First-principles data

ordered Zn0.5Hg0.5Te [P3m1]; PET-MAD-S 1.6 (machine-learned potential); bulk modulus: 42 GPa
CuGaO2 [Cmc21], -0.8% uniaxial strain along [001]; DFT (LDA) (remark: doubtful); density of states within about 0.2 eV of the Fermi level: 0.141 states/eV per atom